First-principles data

According to r2SCAN shifted to the HSE06 gap, AgCrHfS4 [P2/m, No. 10] has a calculated absorption onset energy minus bandgap of 0.12 eV, an energy at which direct absorption first reaches 10 per micrometre of 2.35 eV, a direct optical absorption coefficient α at λ = 589 nm of 2.7 per μm and an ideal solar cell efficiency η (thickness L = 0.5 μm, direct absorption) of 23.2 %. According to r2SCAN shifted to the HSE06 gap, K2CeCu2S4 [C2/m, No. 12] has a calculated absorption onset energy minus bandgap of 0.21 eV, an energy at which direct absorption first reaches 10 per micrometre of 2.10 eV, a direct optical absorption coefficient α at λ = 589 nm of 10 per μm and an ideal solar cell efficiency η (thickness L = 0.5 μm, direct absorption) of 24.9 %. According to r2SCAN shifted to the HSE06 gap, LiTl3Zr2S6 [C2/m, No. 12] has a calculated absorption onset energy minus bandgap of 0.75 eV, an energy at which direct absorption first reaches 10 per micrometre of 2.74 eV, a direct optical absorption coefficient α at λ = 589 nm of 0.15 per μm and an ideal solar cell efficiency η (thickness L = 0.5 μm, direct absorption) of 11.3 %. At the r2SCAN+rVV10 shifted to the HSE06 gap level, SrIn2USe4 [P2/m, No. 10] shows a calculated absorption onset energy minus bandgap of 0.65 eV, an energy at which direct absorption first reaches 10 per micrometre of 2.17 eV, a direct optical absorption coefficient α at λ = 589 nm of 6.6 per μm and an ideal solar cell efficiency η (thickness L = 0.5 μm, direct absorption) of 15.5 %.